We ran r2SCAN+rVV10 on a Ru atom (bonded to 6 C, and to 3 W of the surface) of intact adsorbed Ru(EtCp)2 on clean (110) surface of tungsten (surface coverage 0.88 nm⁻²) (remark: partly dissociated, with a bond stretched by over 18%) and found that its shortest Ru–C bond is 2.17 Å, its max. Ru-C bond distance is 2.41 Å, its smallest r(Ru–W) to a substrate atom is 2.50 Å, its largest Ru(adsorbate)–W(surface) bond distance is 2.87 Å and its vertical distance above the highest heavy atom of the adsorbate-free surface is 2.0 Å.
We ran r2SCAN+rVV10 on a Ru atom (in C7H5O2Ru; bonded to 7 C, and to O of the surface) of the adsorbed product of the step O-H* + RuCpEt(CO)2 → O-Ru(C5H5)(CO)2* + C2H6 on α-cristobalite SiO2(101) with 4.9 single silanols per nm² (coverage 0.61 per nm²) (remark: the product may have lower forms) and found that its shortest Ru–C bond is 1.86 Å, its max. Ru-C bond distance is 2.31 Å, its Ru–O bond length to the surface is 2.08 Å and its vertical distance above the highest heavy atom of the adsorbate-free surface is 1.5 Å.